We ran r²SCAN on ZrCu2Zn3 (space group P6/mmm, No. 191) and found that its DOS(E_F) is 0.31 per eV per atom.
When YIr2Ga2 (space group I4/mmm, No. 139) is calculated with r²SCAN, the DOS(E_F) is 0.38 per eV per atom.
We ran r²SCAN on DyRuSi (space group Pnma, No. 62) and found that its DOS(E_F) is 0.75 per eV per atom.
We ran r²SCAN on MoPd5Au4 (space group P4/mmm, No. 123) and found that its DOS(E_F) is 0.53 per eV per atom.